First-principles data

## Sn2SiSe3S (Cm), Cm ordered phase, 33% dissimilar pairs
MACE-MPA-0 (machine-learned potential) results
E − E(Cm order, 56% unlike pairs): -10.92 meV per atom